DFT results

Q: What does r2SCAN meta-GGA give for Hf<sub>2</sub>CuAs<sub>4</sub> (P-4m2, #115)?
A: The formation energy is -0.7 eV/atom.

Task: estimate the DFT-LDA result for CaY<sub>2</sub>Au<sub>2</sub>AgIn<sub>3</sub> (Imm2, #44) (remark: doubtful: it includes the strain energy of another functional's geometry).
Answer: formation energy -0.7 eV/atom